Calculated properties

With r²SCAN, we obtain for the Na_Zr defect (12-fold site) in tetragonal Zr3TiRh4 (P4/mmm, no. 123) (site fraction 1/12) an energy of substitution of 1.3 eV.
Calculations on the tetragonal Co2AlSi (110) surface (P4/mmm, no. 123) (15.2 Å slab) with r²SCAN yield an E_vac − E_F of 4.9 eV.
Calculations on trigonal CoAg (P-3m1, no. 164) with r²SCAN yield a mean density of states in a window of roughly ±0.4 eV centred on E_F of 0.611 states/eV per atom, a spin polarisation of the electronic states near the Fermi level of -57.61 % and a largest local spin magnetic moment μ_spin of 2.033 μ_B.
With r²SCAN, we obtain for the hexagonal Nb4InB2P (11-20) surface (P-6m2, no. 187) (4.9 Å slab) a mean NN distance of 2.316 Å, a slab thickness d between the centres of the outermost atoms of 3.694 Å and a minimum distance between any two atoms of 2.134 Å.